Simulation summary

Formula & System & Method & Remark & ¹⁷O quadrupole coupling constant (C_Q) [MHz] \\
\hline
amorphous In-Ga-Zn oxide (In:Ga:Zn = 1:4:1) & O atom (bonded to 2 Ga and 1 Zn; 3.54 Å from the defect) at interstitial H (charge -1; as a hydroxyl; nearest metals Ga at 2.4 Å, Zn at 2.5 Å, Ga at 2.8 Å, In at 2.8 Å and Zn at 3.0 Å) & HSE06 on r2SCAN geometries & such values missed their lab check; a learned potential made the glass; metals trap two of the electrons, and in HSE06 such forms are almost never as stable as charge +1 & 6.01 \\
low-density a-InGaZnO$_4$ (ρ = 4.75 g/cm³) & O atom (bonded to 3 In; 2.42 Å from the defect) at two interstitial H from a split H2 (charge 0; as one H on metal and a hydroxyl; the metals nearest to either H are Zn at 1.9 Å, In at 1.9 Å, Ga at 2.4 Å, In at 2.5 Å and Zn at 3.2 Å) & HSE06 on r2SCAN geometries & such values missed their lab check; a learned potential made the glass & 5.95 \\